Nb$_5$TiC$_3$ (space group R3), $\mathrm{V_{C}}^{0}$, 36-atom supercell, referenced to the pure elements by r2SCAN => formation energy 2.91 eV